Calculated properties

1. CsTaF6 in Ia-3: r2SCAN (remark: without LO-TO splitting) highest optical phonon frequency at Γ 688 cm^-1
2. Na3AsS3 in P2_13: r2SCAN (remark: without LO-TO splitting) highest optical phonon frequency at Γ 374 cm^-1
3. ZrBr4 in P2_1/c: r2SCAN+rVV10 (remark: without LO-TO splitting) highest optical phonon frequency at Γ 289 cm^-1
4. perovskite TaThN3: r2SCAN (remark: without LO-TO splitting) highest optical phonon frequency at Γ 721 cm^-1
5. ordered ZnBr3.5Cl0.5 in C2/c: r2SCAN+rVV10 (remark: without LO-TO splitting) highest optical phonon frequency at Γ 311 cm^-1
6. BaCs2F4 in I-42d: r2SCAN (remark: without LO-TO splitting) highest optical phonon frequency at Γ 273 cm^-1
7. K2Pb2O3 in I213: r2SCAN+rVV10 (remark: without LO-TO splitting) highest optical phonon frequency at Γ 571 cm^-1
8. BiTlTe2 in R-3m: r2SCAN+rVV10 (remark: without LO-TO splitting) highest optical phonon frequency at Γ 111 cm^-1
9. ZrNBr in P4/nmm: r2SCAN+rVV10 (remark: without LO-TO splitting) highest optical phonon frequency at Γ 707 cm^-1
10. BeP2O6 in Aea2: r2SCAN+rVV10 (remark: without LO-TO splitting) highest optical phonon frequency at Γ 1340 cm^-1
11. TlAcSe2 in I41/amd: r2SCAN (remark: without LO-TO splitting) highest optical phonon frequency at Γ 131 cm^-1
12. Mg3P2 in R-3c: r2SCAN+rVV10 (remark: without LO-TO splitting) highest optical phonon frequency at Γ 359 cm^-1